MgO, Pt substitutional on Mg, charge +1, spin 1/2, about D4h symmetry, nucleus: Mg with 6 O at 2.07 to 2.18 Å, 4.24 Å from the atom with the most spin, mean of 4 alike; PBEsol on HSE06 geometries; ²⁵Mg NQCC 4.36 MHz; net spin within the atom's Voronoi cell 0.001 electrons
h-BN (space group P6$_{3}$/mmc, no. 194), Be-Be pair (Be$_{\mathrm{B}}$–Be$_{\mathrm{B}}$), at the measured lattice, charge +1, spin 3/2, about C1 symmetry, nucleus: Be with 3 N at 1.54 to 1.58 Å, part of the defect, 1.58 Å from the atom with the most spin; DFT-HSE06; p-orbital spin population in the atom's PAW sphere -0.002 electrons
a single Mg adatom on bare wurtzite ZnO(10-10); rev-vdW-DF2 (remark: the same calculation in r2SCAN+rVV10 missed its lab check on barriers; the adatom is metastable, as it's lower once it enters or rearranges the surface); hopping diffusion barrier E$_{hop}$ along the lowest-barrier direction 0.278 eV; hopping diffusion barrier along the second easiest direction 1.330 eV
interstitial H near the interface of pseudomorphic Ge on Si(001), 5.8 Å into the Ge from interface 1, bonded to 2 Ge at charge +1, bonded to 1 Ge at charge -1, Fermi level at the VBM of Ge, against H2 molecules; DFT-r2SCAN (remark: one site in one model; not checked against measurements); E$_{f}$ (q = +1) 1.92 eV; E$_{f}$ (q = -1) 1.57 eV